First-principles data

Within r2SCAN with HSE06 band edges, Na_i in K5Na3Mo4O16 [P1] (in the growth that favours it most) (remark: further charges may be stable) is found to have an energy of formation for net charge +1 with the electron chemical potential at the VBM of -3.46 eV and an energy of formation for net charge 0 with the electron chemical potential at the VBM of 0.54 eV.